Compound & Case & Functional & Remark & Result \\
\hline
gaseous OsOF2⁺ & doublet, cation of: difluorooxoosmium & ωB97X-D3(BJ) & - & Os Hirshfeld charge 1.05 e; O Hirshfeld charge 0.02 e; Hirshfeld charge on each F atom -0.04 e; Hirshfeld spin density on Os 0.85; Hirshfeld spin density on O -0.08; Hirshfeld spin population per F atom 0.12 \\
gaseous OsF⁻ & quintet, anion of: osmium monofluoride & ωB97X-D3(BJ) & - & Os Hirshfeld charge -0.59 e; F Hirshfeld charge -0.41 e; Hirshfeld spin density on Os 3.81; Hirshfeld spin density on F 0.19 \\
gaseous OsCl⁺ & quintet, cation of: osmium monochloride & ωB97X-D3(BJ) & - & Os Hirshfeld charge 0.88 e; Cl Hirshfeld charge 0.12 e; Hirshfeld spin density on Os 3.60; Hirshfeld spin density on Cl 0.40 \\
gaseous OsCp & name: (cyclopentadienyl)osmium & ωB97X-D3(BJ) & a structure keeps a stray imaginary mode & Os Hirshfeld charge -0.01 e; Hirshfeld (stockholder) charge of coordinated cyclopentadienyl 0.01 e; Hirshfeld spin density on Os 0.93; Hirshfeld spin population on the Cp ligand 0.07 \\
gaseous Os(OH)2⁻ & quartet, anion of: dihydroxoosmium & ωB97X-D3(BJ) & - & Os Hirshfeld charge -0.29 e; Hirshfeld partial charge of each hydroxide ligand -0.36 e; Hirshfeld spin density on Os 2.70; Hirshfeld spin per OH ligand 0.15 \\
gaseous OsBr4⁺ & doublet, cation of: osmium tetrabromide & ωB97X-D3(BJ) & - & Os Hirshfeld charge 0.37 e; Hirshfeld charge on each Br atom 0.16 e; Hirshfeld spin density on Os 0.57; Hirshfeld spin population per Br atom 0.11 \\
gaseous OsI2 & name: osmium diiodide & ωB97X-D3(BJ) & - & Os Hirshfeld charge 0.22 e; Hirshfeld charge on each I atom -0.11 e; Hirshfeld spin density on Os 3.40; Hirshfeld spin population per I atom 0.30 \\
gaseous OsOCl3 & name: trichlorooxoosmium & ωB97X-D3(BJ) & - & Os Hirshfeld charge 0.53 e; O Hirshfeld charge -0.19 e; algebraically smallest Hirshfeld charge of an individual chlorine atom -0.13 e; most positive stockholder (Hirshfeld) charge of any Cl atom -0.11 e; Hirshfeld spin density on Os 0.64; Hirshfeld spin density on O 0.14 \\
gaseous Os(OH)2⁺ & doublet, cation of: dihydroxoosmium & ωB97X-D3(BJ) & a ground state's spin is unsure & Os Hirshfeld charge 0.68 e; Hirshfeld partial charge of each hydroxide ligand 0.16 e; Hirshfeld spin density on Os 1.04; Hirshfeld spin per OH ligand -0.02 \\
gaseous Os(OH)3 & name: trihydroxoosmium & ωB97X-D3(BJ) & - & Os Hirshfeld charge 0.34 e; lowest net charge (Hirshfeld) on an individual hydroxido ligand -0.12 e; highest Hirshfeld charge on an OH ligand -0.10 e; Hirshfeld spin density on Os 0.89; lowest Hirshfeld spin population among the hydroxide ligands 0.02; max. Hirshfeld spin on one OH ligand 0.08 \\